compound & symmetry & method & result \\
\hline
monoclinic NH4Sc(NH3)F4 & No. 5 & r2SCAN+rVV10 & electrons per atom (filled shells, F 2p) 5.6; band centre from the valence band top (filled shells, F 2p) -2.01 eV \\
monoclinic Pa8HfS17 & No. 12 & DFT (r2SCAN) & electrons per atom (filled shells, Pa 6d) 2.4; electrons per atom (filled shells, Pa 5f) 1.8; band centre from the Fermi level (filled shells, Pa 5f) -1.43 eV; electrons per atom (filled shells, Hf 5d) 2.7; electrons per atom (filled shells, S 3p) 4.4; band centre from the Fermi level (filled shells, S 3p) -4.11 eV \\
Rb3AmV2O8 & P-3m1 & DFT (r2SCAN) & net moment 0.43 μB/atom \\
tetragonal Y5AuGa2 & No. 140 & DFT (r2SCAN) & mean Bader charge (Y) 1.41 e; mean Bader charge (Au) -2.97 e; mean Bader charge (Ga) -2.04 e \\
trigonal CaBiInCl6 & No. 163 & r2SCAN+rVV10 shifted to the HSE06 gap & refractive index at long wavelengths 1.94; electronic permittivity 3.77; refractive index at 589 nm 2.02; birefringence at long wavelengths 0.014; birefringence at 589 nm 0.010; Abbe number 16 \\
orthorhombic BaCaPtSi3 & No. 69 & DFT (r2SCAN) & field gradient Vzz (Ba) -9.67 ×10²¹ V/m²; field gradient's asymmetry (Ba) 0.43; quadrupole coupling size (Ba) 55.2 MHz; highest NQR line (Ba) 28.4 MHz; field gradient Vzz (Ca) 1.21 ×10²¹ V/m²; field gradient's asymmetry (Ca) 0.75 \\
monoclinic Ca2Ga3Al2 & No. 12 & DFT (r2SCAN) & mean Bader basin volume (Ca) 14.9 Å³; mean Bader basin volume (Ga) 26.0 Å³; mean Bader basin volume (Al) 19.5 Å³ \\
orthorhombic TaNi2Pt & No. 63 & DFT (r2SCAN) & reflectance (450 nm) 61 %; reflectance (550 nm) 57 %; reflectance (633 nm) 57 %; reflectance (650 nm) 57 % \\
TiNbAl & Pnma & DFT (r2SCAN) & electrons per atom (filled shells, Ti 3d) 2.8; band centre from the Fermi level (filled shells, Ti 3d) -1.28 eV; electrons per atom (filled shells, Nb 4d) 4.4; band centre from the Fermi level (filled shells, Nb 4d) -1.65 eV; electrons per atom (filled shells, Al 3p) 2.3; band centre from the Fermi level (filled shells, Al 3p) -2.34 eV \\
rhombohedral Cs3Y3HfS8 & No. 166 & r2SCAN+rVV10 shifted to the HSE06 gap & refractive index at 589 nm (across c) 2.34; refractive index at 589 nm (along c) 2.21 \\
orthorhombic Nd2Co2Al & No. 71 & DFT (r2SCAN) & mean spins with what they induce (Co) 1.17 μB \\
tetragonal Zr5Co2Ni & No. 140 & DFT (r2SCAN) & energy of formation -0.16 eV/atom \\
Eu2Mn(BO3)2 & C2/m & r2SCAN+U & magnetisation 0.81 T \\
orthorhombic C4H2ClN3O2 & No. 33 & r2SCAN+rVV10 & electrons per atom (filled shells, N 2p) 3.0; band centre from the valence band top (filled shells, N 2p) -4.22 eV; electrons per atom (filled shells, Cl 3p) 5.0; band centre from the valence band top (filled shells, Cl 3p) -2.41 eV \\
orthorhombic Y3Cu & No. 71 & DFT (r2SCAN) & unscreened plasma energy of free electrons 3.10 eV; least unscreened plasma energy over polarisations 2.49 eV; lowest plasmon 11.93 eV; plasmonic quality −ε1/ε2 at 633 nm 0.06; sunlight absorbed by an opaque piece 44 %; daylight through a 10 nm film 31 % \\
tetragonal Y2Pt4Ga3Ge & No. 115 & DFT (r2SCAN) & width of hyperbolic range 0.00 eV; mean interband ε2 from 800 to 2500 nm 47 \\
tetragonal K2FeGeTe4 & No. 121 & r2SCAN + spin-orbit coupling & magnetic anisotropy constant -1.07 MJ/m³; magnetic anisotropy energy -1.7 meV per magnetic atom; spin magnetisation 0.18 T \\
orthorhombic TlPbPSe4 & No. 33 & r2SCAN+rVV10 & distance to the next valence band 0.00 eV \\
monoclinic La2Br5 & No. 11 & r2SCAN+rVV10 & bulk modulus 29 GPa \\
Ti3IrGa2 & C2/c & DFT (r2SCAN) & nearest neighbours (Ti–Ir) 2.63 Å; nearest neighbours (Ti–Ga) 2.66 Å \\
tetragonal Sr2IrZn7 & No. 115 & DFT (r2SCAN) & states at the Fermi level per eV per atom of its element (Sr 4d) 0.72; states at the Fermi level per eV per atom of its element (Ir 5d) 0.69; states at the Fermi level per eV per atom of its element (Zn 3d) 0.010 \\
Ag4AuSn & Amm2 & DFT (r2SCAN) & mean Bader basin volume (Ag) 17.5 Å³; mean Bader basin volume (Au) 20.2 Å³; mean Bader basin volume (Sn) 20.6 Å³ \\
monoclinic Sc3Hf2ZrN6 & No. 12 & DFT (r2SCAN) & mean Bader charge (Sc) 1.78 e; mean Bader charge (Hf) 2.17 e; mean Bader charge (Zr) 2.05 e; mean Bader charge (N) -1.96 e \\
tetragonal CeIrIn5 & No. 123 & DFT (r2SCAN) & resistivity times mean free path along worst axis 39.6 ×10⁻¹⁶ Ω m² \\